First-principles data

Pb₂MgZnSe₄ in Pm, no. 6 by HSE06 → computed minimum direct energy gap 2.547 eV, orientationally averaged effective hole mass (harmonic average) 0.628 m0
Ti₄N₂O₅ in I4cm, no. 108, at the lattice parameters of Zr₄N₂O₅ by HSE06 → computed minimum direct energy gap 2.745 eV, orientationally averaged effective hole mass (harmonic average) 1.599 m0
AuAgCl₆ in P312, no. 149 by rMS-RPBEl → computed minimum direct energy gap 0.588 eV
Al4NP2As in P3m1, at 7.5 GPa by HSE03+SOC → computed minimum direct energy gap 0.551 eV